Simulation summary

[PET-OMat-S (machine-learned potential)] Sc3BSn (space group Pm-3m), -2% uniaxial strain along [111] (remark: without LO-TO splitting): top zone-centre optical mode = 504 1/cm